Calculated properties

* NaSrHgBi (space group F-43m): r2SCAN with spin-orbit coupling r²SCAN spin-splitting energy ΔE at the VBM 167 meV, linear-in-k spin-splitting parameter of the valence band edge from r²SCAN 2.84 eV Å, r2SCAN Rashba fraction of the VBM spin texture 100 %, proportion of spin along one axis at the top of the valence band (r2SCAN meta-GGA) 50 %, r2SCAN overall share of valence-band-edge spins along a single axis 33 %
* SrWON2 (space group Pca21): r2SCAN with spin-orbit coupling r²SCAN spin-splitting energy ΔE at the VBM 0.000 meV, linear-in-k spin-splitting parameter of the valence band edge from r²SCAN 0.04 eV Å, r2SCAN Rashba fraction of the VBM spin texture 0.00 %, conduction-band-edge spin splitting calculated with r²SCAN 74 meV, linear-in-k spin-splitting parameter of the conduction band edge from r²SCAN 0.42 eV Å
* trigonal Ti₂Bi₂O₇ (space group P3₁, No. 144): r2SCAN with spin-orbit coupling r²SCAN spin-splitting energy ΔE at the VBM 13 meV, linear-in-k spin-splitting parameter of the valence band edge from r²SCAN 0.05 eV Å, r2SCAN Rashba fraction of the VBM spin texture 4 %, proportion of spin along one axis at the top of the valence band (r2SCAN meta-GGA) 59 %, r2SCAN overall share of valence-band-edge spins along a single axis 38 %
* trigonal WCdKTe₂Cl₃ (space group P3, No. 143): r2SCAN with spin-orbit coupling r²SCAN spin-splitting energy ΔE at the VBM 491 meV, conduction-band-edge spin splitting calculated with r²SCAN 59 meV, valley splitting Δv of the valence band edge at the r²SCAN level 491 meV
* rhombohedral Zn₂CuLuTe₄ (space group R3m, No. 160): r2SCAN with spin-orbit coupling r²SCAN spin-splitting energy ΔE at the VBM 19 meV, linear-in-k spin-splitting parameter of the valence band edge from r²SCAN 0.43 eV Å, r2SCAN Rashba fraction of the VBM spin texture 100 %, proportion of spin along one axis at the top of the valence band (r2SCAN meta-GGA) 50 %, r2SCAN overall share of valence-band-edge spins along a single axis 50 %